First-principles data

Formula & Space group & Functional & Incompressibility [GPa] \\
\hline
Ge3Si6C & R3m & PET-OMAD-S (machine-learned potential) & 90 \\
RbCsS & R-3m & DFT (PBEsol) & 16 \\